Computed values

With HSEsol, we obtain for a two-dimensional structure of Mo1 S4 W1 (remark: doubtful: the step to a band edge, which was taken from another method's bands, may not hold here) a computed VBM–CBM gap of 0.32 eV.
Calculations on orthorhombic Ge1 Si15 (space group Amm2, no. 38) (-1.6% isotropic strain within the (010) plane) with PBE0@PBE yield a computed VBM–CBM gap of 1.46 eV.
Calculations on orthorhombic As1 Ca1 I1 Zn1 (space group Pmm2, no. 25) with PBEsol yield a computed VBM–CBM gap of 1.02 eV.
With rSCAN, we obtain for ZnCuSi2 (space group Pmn21) a computed VBM–CBM gap of 0.00 eV.